Simulation summary

FeV2N3 [P-6m2] by PBEsol → theoretical density 6.67 g/cm³, decomposition energy ΔE_d (compound minus competing phases) 124 meV atom⁻¹, DOS at E_F 0.27 per eV per atom